First-principles data

ordered In₀.₅Ga₀.₅S, free-standing 2D crystal, two monolayers stacked with a 180° twist, sulfur above sulfur by DFT-PBE → calculated smallest direct gap 1.594 eV
BiSbSTe2, sheet, two layers, turned 180°, Te over Sb by HSE06@PBE → calculated smallest direct gap 0.934 eV